First-principles data

LaRhIn5 intermetallic (No. 123) was studied in r2SCAN, where its shear modulus of elasticity equals 41.3 GPa, its tensile modulus equals 104 GPa, its ν equals 0.26, its mass density equals 8.01 g cm⁻³, its bulk modulus equals 72.8 GPa and its A_U equals 0.04.
Within r2SCAN, IrCu4Zn5 (P4/mmm) is found to have a shear modulus of elasticity of 52.9 GPa, a tensile modulus of 142 GPa, a ν of 0.34, a mass density of 10.1 g cm⁻³, a bulk modulus of 149 GPa and an A_U of 4.3.
Within r2SCAN+rVV10, Rb2Sb4S7 (No. 14) is found to have a shear modulus of elasticity of 12.9 GPa, a tensile modulus of 32.3 GPa, a ν of 0.25, a mass density of 4.00 g cm⁻³, a bulk modulus of 21.1 GPa and an A_U of 0.72.
the strontium lanthanum manganese oxide Sr2LaMn2O7 (No. 107) was studied in r2SCAN+U, where its shear modulus of elasticity equals 84.6 GPa, its tensile modulus equals 215 GPa, its ν equals 0.27, its mass density equals 5.92 g cm⁻³, its bulk modulus equals 154 GPa and its A_U equals 0.04.
MgVIr2 intermetallic (No. 123) was studied in r2SCAN, where its shear modulus of elasticity equals 98.6 GPa, its tensile modulus equals 252 GPa, its ν equals 0.28, its mass density equals 13.3 g cm⁻³, its bulk modulus equals 187 GPa and its A_U equals 0.84.
As measured, Na3Fe(CO3)(PO4) (P21/m) has a density of 3.05 g/cm³ (bonshtedtite, X-ray cell). Na3Fe(CO3)(PO4) (P21/m) was studied in r2SCAN+U, where its shear modulus of elasticity equals 19.0 GPa, its tensile modulus equals 52.4 GPa, its ν equals 0.38, its mass density equals 3.07 g cm⁻³, its bulk modulus equals 69.9 GPa and its A_U equals 12.
Sr2BaTeO6 (No. 14) was studied in r2SCAN, where its shear modulus of elasticity equals 44.5 GPa, its tensile modulus equals 116 GPa, its ν equals 0.30, its mass density equals 5.60 g cm⁻³, its bulk modulus equals 97.5 GPa and its A_U equals 0.33.
Within r2SCAN, Nb2BP (No. 194) is found to have a shear modulus of elasticity of 144 GPa, a tensile modulus of 352 GPa, a ν of 0.22, a mass density of 6.67 g cm⁻³, a bulk modulus of 212 GPa and an A_U of 0.44.
Fe3Ni4 intermetallic (No. 71) was studied in r2SCAN, where its shear modulus of elasticity equals 80.6 GPa, its tensile modulus equals 212 GPa, its ν equals 0.32, its mass density equals 8.60 g cm⁻³, its bulk modulus equals 193 GPa and its A_U equals 1.2.
Within r2SCAN, orthorhombic NbO(PO4) (Pnma) is found to have a shear modulus of elasticity of 60.1 GPa, a tensile modulus of 159 GPa, a ν of 0.32, a mass density of 3.31 g cm⁻³, a bulk modulus of 150 GPa and an A_U of 0.26.
HfSbTe (No. 71) was studied in r2SCAN+rVV10, where its shear modulus of elasticity equals 56.2 GPa, its tensile modulus equals 138 GPa, its ν equals 0.23, its mass density equals 9.45 g cm⁻³, its bulk modulus equals 84.4 GPa and its A_U equals 0.84.
Zr2Rh2In intermetallic (No. 127) was studied in r2SCAN, where its shear modulus of elasticity equals 53.1 GPa, its tensile modulus equals 143 GPa, its ν equals 0.34, its mass density equals 8.95 g cm⁻³, its bulk modulus equals 153 GPa and its A_U equals 0.17.
the silver manganese sulfide Ag3MnS4 (No. 121) was studied in r2SCAN, where its shear modulus of elasticity equals 8.9 GPa, its tensile modulus equals 25.6 GPa, its ν equals 0.43, its mass density equals 4.86 g cm⁻³, its bulk modulus equals 60.8 GPa and its A_U equals 0.54.
Within r2SCAN, Ta5In (Cmmm) is found to have a shear modulus of elasticity of 66.0 GPa, a tensile modulus of 177 GPa, a ν of 0.34, a mass density of 15.3 g cm⁻³, a bulk modulus of 180 GPa and an A_U of 1.2.
Within r2SCAN, the cesium bismuth vanadium oxide Cs3BiV2O8 (No. 164) is found to have a shear modulus of elasticity of 18.9 GPa, a tensile modulus of 50.0 GPa, a ν of 0.32, a mass density of 5.06 g cm⁻³, a bulk modulus of 44.4 GPa and an A_U of 2.6.
Measurements on Li2CeP2 (P-3m1) find a density of 3.41 g/cm³ (anti-Ce2O2S (La2O3) type). Within r2SCAN, the lithium cerium phosphide Li2CeP2 (No. 164) is found to have a shear modulus of elasticity of 37.4 GPa, a tensile modulus of 92.3 GPa, a ν of 0.23, a mass density of 3.61 g cm⁻³, a bulk modulus of 57.4 GPa and an A_U of 0.12.
RbK2LuV2O8 (P-3m1) was studied in r2SCAN, where its shear modulus of elasticity equals 33.0 GPa, its tensile modulus equals 82.2 GPa, its ν equals 0.24, its mass density equals 4.15 g cm⁻³, its bulk modulus equals 52.1 GPa and its A_U equals 0.87.
Within r2SCAN, CaLa2Ni6 intermetallic (No. 191) is found to have a shear modulus of elasticity of 32.7 GPa, a tensile modulus of 87.3 GPa, a ν of 0.34, a mass density of 6.63 g cm⁻³, a bulk modulus of 86.7 GPa and an A_U of 0.17.
Within r2SCAN, NbVCr intermetallic (No. 74) is found to have a shear modulus of elasticity of 82.5 GPa, a tensile modulus of 218 GPa, a ν of 0.32, a mass density of 7.51 g cm⁻³, a bulk modulus of 200 GPa and an A_U of 0.06.
Within r2SCAN, the magnesium vanadium oxide MgV3O9 (No. 15) is found to have a shear modulus of elasticity of 17.7 GPa, a tensile modulus of 43.7 GPa, a ν of 0.24, a mass density of 2.58 g cm⁻³, a bulk modulus of 26.9 GPa and an A_U of 0.86.
the calcium cobalt platinum nitride Ca2CoPtN (No. 123) was studied in r2SCAN, where its shear modulus of elasticity equals 49.0 GPa, its tensile modulus equals 125 GPa, its ν equals 0.27, its mass density equals 6.63 g cm⁻³, its bulk modulus equals 87.1 GPa and its A_U equals 1.1.
YbHgSn intermetallic (No. 186) was studied in r2SCAN, where its shear modulus of elasticity equals 25.3 GPa, its tensile modulus equals 65.6 GPa, its ν equals 0.30, its mass density equals 10.6 g cm⁻³, its bulk modulus equals 52.6 GPa and its A_U equals 0.91.
Within r2SCAN+rVV10, the barium gold arsenide Ba2AuAs (No. 160) is found to have a shear modulus of elasticity of 13.5 GPa, a tensile modulus of 34.8 GPa, a ν of 0.29, a mass density of 6.10 g cm⁻³, a bulk modulus of 27.8 GPa and an A_U of 0.33.
Sc4Pt2AuZn intermetallic (No. 166) was studied in r2SCAN, where its shear modulus of elasticity equals 40.8 GPa, its tensile modulus equals 110 GPa, its ν equals 0.35, its mass density equals 9.44 g cm⁻³, its bulk modulus equals 121 GPa and its A_U equals 0.31.
Within r2SCAN, the titanium aluminum phosphide Ti6Al2P (No. 189) is found to have a shear modulus of elasticity of 76.8 GPa, a tensile modulus of 193 GPa, a ν of 0.26, a mass density of 4.24 g cm⁻³, a bulk modulus of 133 GPa and an A_U of 0.44.
Within r2SCAN+rVV10, C16H18O3 (No. 4) is found to have a shear modulus of elasticity of 8.0 GPa, a tensile modulus of 20.4 GPa, a ν of 0.27, a mass density of 1.44 g cm⁻³, a bulk modulus of 14.4 GPa and an A_U of 1.6.
the lanthanum titanium antimonide LaTiSb2 (No. 129) was studied in r2SCAN+rVV10, where its shear modulus of elasticity equals 43.8 GPa, its tensile modulus equals 110 GPa, its ν equals 0.25, its mass density equals 6.72 g cm⁻³, its bulk modulus equals 73.2 GPa and its A_U equals 0.43.
Mg2MnNi3 intermetallic (No. 194) was studied in r2SCAN, where its shear modulus of elasticity equals 62.1 GPa, its tensile modulus equals 158 GPa, its ν equals 0.28, its mass density equals 5.73 g cm⁻³, its bulk modulus equals 118 GPa and its A_U equals 0.24.
When CaBePO4F (P21/c) is measured, the density is 2.94 g/cm³ (herderite, X-ray). Within r2SCAN, CaBePO4F (No. 14) is found to have a shear modulus of elasticity of 56.1 GPa, a tensile modulus of 141 GPa, a ν of 0.25, a mass density of 3.06 g cm⁻³, a bulk modulus of 92.0 GPa and an A_U of 0.41.
Sr2RhPdSn4 intermetallic (No. 38) was studied in r2SCAN, where its shear modulus of elasticity equals 26.5 GPa, its tensile modulus equals 69.0 GPa, its ν equals 0.30, its mass density equals 7.15 g cm⁻³, its bulk modulus equals 55.1 GPa and its A_U equals 1.1.
the yttrium gold germanide Y2Au3Ge (No. 25) was studied in r2SCAN, where its shear modulus of elasticity equals 37.7 GPa, its tensile modulus equals 101 GPa, its ν equals 0.34, its mass density equals 11 g cm⁻³, its bulk modulus equals 94.4 GPa and its A_U equals 0.54.
ScPt5Ga (P4/mmm) was studied in r2SCAN, where its shear modulus of elasticity equals 82.0 GPa, its tensile modulus equals 216 GPa, its ν equals 0.32, its mass density equals 16 g cm⁻³, its bulk modulus equals 198 GPa and its A_U equals 0.37.